Q: What does r2SCAN give for an O atom (bonded to 2 In and 2 Ga; 2.64 Å from the defect) at an O vacancy (charge 0; the missing O was bonded to 2 In and 1 Ga; nearest metals In at 1.7 Å, In at 2.1 Å, Ga at 2.4 Å, Ga at 3.1 Å and Ga at 3.4 Å) in a-InGaZnO₄ (cooling rate 270 K/ps) (remark: such values missed their lab check; a learned potential made the glass; the structure isn't a minimum in HSE06)?
A: The ¹⁷O quadrupole coupling C_Q (eQV_zz/h) is -2.52 MHz and the electric field gradient asymmetry parameter is 0.81.

Q: What does HSE06 give for an O vacancy (charge +1; the missing O was bonded to 4 Zn; nearest metals Zn at 1.9 Å, Zn at 1.9 Å, Zn at 2.0 Å, Zn at 2.4 Å and Zn at 3.4 Å) in amorphous indium zinc oxide with an atomic In:Zn ratio of 1:2 (remark: not checked against measurements; a learned potential made the glass; it may ionize in a larger cell)?
A: The energy relative to the average of the two neighboring charge states (positive if this form is never stable) is 0.42 eV.

Q: What does transition-state theory on ωB97M(2)//PBE0-D3(BJ) give for the gas-phase reaction TiCl3(OEt) → TiHCl3 + MeCHO (remark: not checked against measurements; the saddle lies below the separated products)?
A: The log10 of the high-pressure-limit rate constant in s⁻¹ at 200 °C is -12.9, the log10 of the high-pressure-limit rate constant in s⁻¹ at 300 °C is -8.2 and the log10 of the high-pressure-limit rate constant in s⁻¹ at 400 °C is -5.0.

Q: What does r2SCAN give for an O vacancy holding one H in amorphous In-Ga-Zn oxide (In:Ga:Zn = 4:2:3) (charge -1, with H bonded to Zn at 1.69 Å, Zn at 1.82 Å, and 2.54 Å from the nearest O) (remark: a learned potential made the glass; this method's wavenumbers just missed their lab check)?
A: The ω_max of H (harmonic) is 1374 cm-1 and the H Bader charge is -0.46 e.

Q: What does RPBE//rev-vdW-DF2 give for the dissociation of adsorbed RuHF₄ into adsorbed RuF₄ and H on Ru(0001) (remark: further bonds break past the saddle)?
A: The activation barrier relative to the adsorbed reactant is 0.18 eV.

Q: What does LAK on r2SCAN geometries give for an O atom (bonded to 3 In and 1 Zn; 3.03 Å from the defect) at an O vacancy holding one H (charge +1; as H on metal; the missing O was bonded to 2 In and 1 Zn; nearest metals In at 2.1 Å, In at 2.1 Å, Zn at 2.2 Å, In at 3.2 Å and Zn at 3.2 Å) in amorphous In-Ga-Zn-O (In:Ga:Zn = 5:1:3) (remark: such values missed their lab check; a learned potential made the glass)?
A: The ¹⁷O quadrupole coupling C_Q (eQV_zz/h) is -1.52 MHz.

Q: What does rev-vdW-DF2 give for the reaction H2O* + O* → 2 OH* on Ni/Si-terminated NiSi(111) (remark: not checked against measurements)?
A: The reaction energy relative to isolated adsorbed species, without coadsorbate interactions is -0.89 eV.

Q: What does r2SCAN+rVV10 give for the reaction Hf(NEtMe)4 → Hf(NEtMe)3* + NEtMe* (Hf(NEtMe)4 = tetrakis(ethylmethylamido)hafnium) on Mo (110), bare (1.12 nm² surface unit cell) (remark: an unconfirmed saddle; crowded by its periodic images)?
A: The q_Bader of the reacting Mo atom at the transition state is -0.02 e, the q_Bader of the reacting Hf atom at the transition state is 2.04 e and the q_Bader of the reacting N atom at the transition state is -1.19 e.

Q: What does PBEsol (partly with r2SCAN force constants) + T-matrix and Boltzmann transport give for a Bᵢ center in diamond cubic Si (No. 227) (+1 charge state, 1 × 10²⁰ defects per cm³, excluding phonon scattering by free carriers) (remark: the same calculation in r2SCAN missed its lab check on dopants that give free carriers; from a small supercell, whose images affect the defect strongly)?
A: The κph at room temperature for a 20 nm phonon-boundary scattering length is 11.8 W m-1 K-1, the κph at room temperature for a 100 nm phonon-boundary scattering length is 23.2 W m-1 K-1 and the κph at room temperature for a 1000 nm phonon-boundary scattering length is 44.8 W m-1 K-1.

Q: What does rev-vdW-DF2//r2SCAN+rVV10 give for the reaction HfCp2Me2 → Hf(C5H5)2Me* + Me* (HfCp2Me2 = bis(cyclopentadienyl)dimethylhafnium) at a full inhibitor layer of pyridine (bound by pyridine → C5H4N* + ½ H2; 4.7 per nm²) on W (110), bare (1.48 nm² surface unit cell) (remark: not checked against measurements; a higher saddle may lie on the way; the reference layer relaxed to a lower form)?
A: The ETS relative to the separated reactants is 2.80 eV, the activation barrier relative to the adsorbed state is 3.38 eV and the ΔETS, inhibited minus uninhibited surface, each at its best site is 4.68 eV.

Q: What does r2SCAN on r2SCAN+rVV10 geometries give for an N atom (bonded to 2 C and Hf) of intact adsorbed HfCp(NMe2)3 on clean C54-TiSi₂(001) (adsorbed at an areal density of 0.64/nm²) (remark: the thin slab distorts; the surface is metastable, as it has a lower form; partly dissociated, with a bond stretched by over 18%; the hole is probably overscreened in this small cell; a charge-transfer final state, so the main line may lie higher)?
A: The Bader charge on N in the core-hole state, including the charge of the hole is -1.18 e and the adsorbate's uptake of Bader electrons in response to core ionisation (overstates the charge transfer) is 0.68.

Q: What does optB88-vdW//r2SCAN+rVV10 give for MoF6 adsorbed on bare Cu(100) (1.01 nm² cell) (remark: not checked against measurements)?
A: The adsorption energy for molecular (undissociated) adsorption, negative if favourable is -1.35 eV.

Task: estimate the r2SCAN result for an O atom (bonded to 4 Ga; 2.69 Å from the defect) at an O vacancy (charge 0; the missing O was bonded to 3 Ga; nearest metals Ga at 1.5 Å, Ga at 1.7 Å, Ga at 2.0 Å, Ga at 2.8 Å and Ga at 3.1 Å) in amorphous Ga₂O₃ (remark: not checked against measurements; a learned potential made the glass; with the core hole its sign may differ).
Answer: O 1s XPS binding energy shift (initial-state approximation) referenced to the mean of all O sites in the defect-free film -0.35 eV and initial-state contribution to the O 1s binding energy shift, referenced to the same atom with no defect present -0.20 eV

Task: estimate the LDA on r2SCAN+rVV10 geometries result for a free-standing (101) film of 8 cation layers cut from polar orthorhombic (Pca21) HfO2 (polar axis c, with 2 H2O taken up on each face and 1 × (H⁺ taken off on the positive face and H⁺ added on the negative face) per 36 Å² cell) (remark: not checked against measurements; sensitive to the arrangement of H).
Answer: ΔE_vac (P+ surface minus P− surface) 1.29 eV

Task: estimate the PBEsol ΔSCF on r2SCAN+rVV10 geometries result for an O atom (in a molecule with no bond to the surface; bonded to P) of intact adsorbed BuPO3H2 on CH₃-functionalized a-SiO₂ with 4.1 Si-CH₃ sites per nm² (adsorbed at an areal density of 0.69/nm²) (remark: its lab check passed, but had no case like this; one small patch, and a learned potential made the glass).
Answer: EB(O 1s) (adsorbate-free surface E_vac = 0, calibrated to one experimental line) 535.44 eV and ΔBE(O 1s) vs. the substrate peak -1.87 eV

Q: What does HSE06+rVV10 on r2SCAN+rVV10 geometries give for one Zr atom on free-standing graphene bearing a double vacancy with 4 rim substitutions alternating between N and O (remark: not checked against measurements; assumes that the spin changes freely; leaving the opening costs more)?
A: The through-plane migration barrier across the sheet from the deepest site is 3.06 eV.

Q: What does HSE06-D3(BJ)//r2SCAN+rVV10 give for the reaction La* + 3 F* + 3 SiBr4(g) → La vacancy + LaBr3(g) + 3 SiFBr3(g) at a top La atom (originally bonded to 9 F) on LaF₃ (0001) (surface unit cell of 1.33 nm²) (remark: r2SCAN+rVV10 missed its lab check on which materials etch)?
A: The overall reaction energy, normalised to the number of atoms removed is 4.39 eV.

Q: What does TASK give for an N vacancy with added 2 H near the interface of Si3N4 on Si(001) (0.1 Å into the Si from interface 1) (remark: one site in one model; the same calculation in HSE06 missed its lab check)?
A: The +1/0 CTL with respect to the VBM of Si is 0.24 eV.

Q: What does scalar-relativistic PBE0 give for the isolated neutral K–Se diatomic system (pair energy minus the sum of the isolated-atom energies, lowest state found) (remark: not checked against measurements)?
A: The E_int at R = 0.5 Å is 1215.2 eV, the E_int at R = 0.6 Å is 676.5 eV, the E_int at R = 0.7 Å is 413.7 eV, the E_int at R = 0.8 Å is 269.4 eV, the E_int at R = 0.9 Å is 179.3 eV and the E_int at R = 1 Å is 119.4 eV.

Q: What does r2SCAN-D4/SMD//B3LYP-D4 give for the aqueous oxidation of the Si-H bond of Si(SiH3)3-H (a cluster model of silicon) by H2O2 with HCl (concerted oxidation pathway, 3 extra explicit waters, 1 mol L⁻¹ pre-associated etchant) (remark: this method missed its lab check)?
A: The activation free energy at 25 °C (largest rise from the reactants or any earlier minimum) is 85.1 kJ/mol and the log10 k (Eyring, per bond, k in s⁻¹, 25 °C, 1 M preassociated etchant) is -2.1.

Q: What does r2SCAN give for interstitial H in a non-crystalline In-Ga-Zn mixed oxide (In:Ga:Zn = 1:3:2 by moles of metal) (averaged over sites) (remark: a learned potential made the glass; not checked against measurements; the RPA puts such levels lower in energy; some of its traps are shallow in r2SCAN, and may ionise in a larger cell)?
A: The (-/+) transition level below the conduction band is -0.62 eV and the trap depth below EC of the (+1/-1) level, after any downhill migration hop in each charge state is -0.63 eV.

Task: estimate the CCSD(T)//ωB97X-D3(BJ) result for gas-phase negative ion formation via e⁻ + SiHClI₂ → SiClI₂ + H⁻ (remark: not checked against measurements).
Answer: thermodynamic energy threshold E_thr at 0 K 2.94 eV

Task: estimate the B3LYP-D4/C-PCM result for the first transition state in the aqueous cleavage of the Si-O bond of Si(OH)F2-OSiH3 (a cluster model of SiO2) by water (helped by F⁻) (3 further explicit waters, etchant at 1 mol/L, associative path; at this point: Si-O forms and H transfer).
Answer: Si–O distance to the leaving group 1.623 angstrom, modulus of the imaginary frequency ωi 157 cm-1, silicon–oxygen separation along the forming bond 2.195 angstrom and angle between the forming bond and the leaving-group bond 87 deg

Q: What does r2SCAN give for a Naᵢ center in cubic diamond (C) (most stable configuration on the diffusion path) (remark: this method missed its lab check)?
A: The relaxation volume ΔV_rel of the +1 charge state, Fermi energy at the valence band edge is 14.1 Å^3 and the defect relaxation volume in charge state +1 at EF = E_CBM is 14.9 Å^3.

Q: What does PBEsol on rescaled r2SCAN geometries give for a substrate-free layer, 1.17 nm thick, parallel to the (110) plane of Au (No. 225) (8 ML thick)?
A: The density of states at the Fermi level is 0.302 states/(eV atom).

Q: What does scalar-relativistic r2SCAN give for the isolated neutral Li–Bi diatomic system (lowest state found, φ defined by V(r) = (Z_1Z_2e²/4πε_0r)φ(r)) (remark: not checked against measurements; lacks spin-orbit coupling, which matters here)?
A: The screening function of the repulsive pair potential at 2.2 Å is -0.000471 and the screening function of the repulsive pair potential at 2.4 Å is -0.000847.

Task: estimate the LAK on r2SCAN geometries result for an In atom (with a share of the trapped electrons; neighbours O at 2.11, 2.18, 2.18 and 2.30 Å; nearest metal In at 2.89 Å; 2.71 Å from the defect) at interstitial H (charge -1; as a hydroxyl; nearest metals Ga at 2.4 Å, Ga at 2.7 Å, In at 2.7 Å, Ga at 2.8 Å and Ga at 3.1 Å) in amorphous In-Ga-Zn oxide (In:Ga:Zn = 2:1:1) (remark: such values missed their lab check, which had only other elements; a learned potential made the glass; the structure isn't a minimum in HSE06; it may ionize in a larger cell; metals trap two of the electrons, and in HSE06 such forms are almost never as stable as charge +1).
Answer: indium-115 quadrupolar coupling C_Q 264 MHz and electric field gradient asymmetry parameter 0.47

Q: What does ωB97M-V//ωB97X-D3(BJ) give for the gas-phase dissociative electron attachment e⁻ + tfac → CH3C(O)CHCO⁻ + CF3 (parent molecule: the neutral radical of the trifluoroacetylacetonato ligand) (remark: not checked against measurements)?
A: The thermodynamic energy threshold E_thr at 0 K is 0.54 eV.

Q: What does RPBE//rev-vdW-DF2 give for acac_ad + HCOOH_ad → Hacac_ad + HCOO_ad on the (211) surface of Ir (Hacac: acetylacetone (enol), acac: acetylacetonate) (remark: the saddle is mainly another motion than the bond's breaking)?
A: The barrier height from the separately adsorbed reactants is 0.43 eV.

Q: What does r2SCAN-D4//ωB97X-D3(BJ) give for the gas-phase dissociative ionization e⁻ + SnMe3(vinyl) → SnMe3 + C2H3⁺ + 2 e⁻ (remark: not checked against measurements)?
A: The thermodynamic energy threshold E_thr at 0 K is 11.76 eV.

Q: What does rev-vdW-DF2 give for I abstraction from CuI* by Al(N(CH₃)₂)2* to produce Cu* and Al(N(CH₃)₂)2I* on the Al-terminated θ-CuAl₂(001) slab?
A: The r(Cu···I) of the scissile bond in the transition structure is 3.01 angstrom, the Al···I distance in the TS geometry (bond making) is 2.76 angstrom, the magnitude of the imaginary vibrational wavenumber at the saddle point, slab kept rigid is 22 cm-1 and the zero-point energy contribution to the forward activation barrier is 0.02 eV.

Q: What does LDA give for P21/c-phase ZrO₂ with 12.5% of the cation sites taken by Ga and 6.25% of the anion sites taken by F (σ = 0, single SQS configuration, Zr₂₈Ga₄O₆₀F₄) (remark: not checked against measurements)?
A: The min(apc, bpc, cpc) is 5.076 angstrom, the median of the three pseudocubic lattice parameters is 5.108 angstrom and the longest pseudocubic lattice parameter is 5.289 angstrom.